The (100) surface of MgHf2Ni2 [P4/mbm] (7.2 Å film) was studied in DFT-r2SCAN, where its surface energy γ equals 2.07 J/m².

Within WC, CaHgI2 (11-20) [R-3m, rhombohedral] (11.0 Å thick film) is found to have a surface energy γ of 0.27 J/m².

IrNi2Sb6 (11-20) [P-31m, trigonal] (13.3 Å thick film) was studied in r2SCAN+rVV10 (remark: doubtful: it includes the strain energy of another functional's geometry), where its surface energy γ equals 1.31 J/m².

MoPd2 (110) [Cmcm, orthorhombic] (8.3 Å thick film) was studied in SOGGA (remark: doubtful: it includes the strain energy of another functional's geometry), where its surface energy γ equals 3.10 J/m².

Within DFT-HSE06, Pt2Al3 (11-20) [P-3m1, trigonal] (8.4 Å thick film) (remark: doubtful: it includes the strain energy of another functional's geometry) is found to have a surface energy γ of 1.56 J/m².

Within rev-vdW-DF2, Ta5W4Ru (110) [P4/mmm, tetragonal] (9.0 Å thick film) (remark: doubtful: it includes the strain energy of another functional's geometry) is found to have a surface energy γ of 3.18 J/m².

MgHfN2 (10-10) [R-3m, rhombohedral] (4.6 Å thick film) was studied in DFT-r2SCAN (remark: doubtful: it includes the strain energy of another functional's geometry), where its surface energy γ equals 3.35 J/m².

SrCa4S5 (110) [C2/m, monoclinic] (11.4 Å thick film) was studied in DFT-HSE06, where its surface energy γ equals 1.07 J/m².

Rh2In3 (0001) [P-3m1, trigonal] (16.4 Å thick film) was studied in HSEsol (remark: doubtful: it includes the strain energy of another functional's geometry), where its surface energy γ equals 1.13 J/m².

WCo2Ni (100) [I4/mmm, tetragonal] (9.0 Å thick film) was studied in DFT-PBEsol, where its surface energy γ equals 3.46 J/m².

Within PET-MAD-S 1.6 (machine-learned potential), In2GaPSb2 (100) [I-4m2, tetragonal] (6.6 Å thick film) is found to have a surface energy γ of 0.57 J/m².

Within SevenNet-l3i5 (machine-learned potential), the (110) surface of Sr2RuH6 [Fm-3m] (10.6 Å film) is found to have a surface energy γ of 0.42 J/m².